With DD-PBE0 on HSE06 geometries, we obtain for the germanium-nitrogen pair (Ge_{In}–N_{O}) in bixbyite In₂O₃ (Ia3̄) (charge +1, spin 1/2, on the In site with 6 O at a mean 2.18 Å, about C1 symmetry, nucleus: In with 5 O at 2.14 to 2.22 Å and 1 N at 2.21 Å, 2.21 Å from the atom with the most spin) (remark: this charge is never the stable one; the isotropic part lacks core polarization) an A_iso(¹¹⁵In) of -155 MHz and an anisotropic ¹¹⁵In hyperfine interaction constant b (A∥ = a + 2b) of -0.97 MHz.

Calculations on F on O's site next to interstitial F in InGaZnO4 (P2/m) (Ga and Zn ordered in rows, charge +2, spin 1, on the O site with 2 Ga and 2 Zn at a mean 1.99 Å, about C1 symmetry, nucleus: In with 6 O at 2.15 to 2.24 Å, 3.08 Å from the atom with the most spin) with HSE06 (remark: the defect's images may have set the spin's place; the isotropic part lacks core polarization) yield an A_iso(¹¹⁵In) of -8.09 MHz and an anisotropic ¹¹⁵In hyperfine interaction constant b (A∥ = a + 2b) of -0.32 MHz.